Computed values

orthorhombic BaYNiS3 [Cmcm] by r²SCAN → average Bader charge of Ba 1.48 e, average Bader charge of Y 1.98 e, average Bader charge of Ni 0.43 e, average Bader charge of S -1.30 e
monoclinic Cu2UO2(AsO4)2 [C2/m] by r²SCAN → calculated smallest direct gap 1.68 eV, calculated band gap in the presence of spin-orbit coupling 1.46 eV
trigonal Li3AmP2 [P-3m1] by r²SCAN → maximum sphere-projected spin moment 6.10 Bohr magnetons
tetragonal Sr2Rh4ZnSn3 [P-4m2] by r²SCAN → interband part of Im ε(ω) at a photon energy of 0.5 eV 78, interband part of Im ε(ω) at a photon energy of 0.75 eV 45, interband part of Im ε(ω) at a photon energy of 1 eV 34, interband part of Im ε(ω) at a photon energy of 1.25 eV 29, interband part of Im ε(ω) at a photon energy of 1.5 eV 19, interband part of Im ε(ω) at a photon energy of 2 eV 15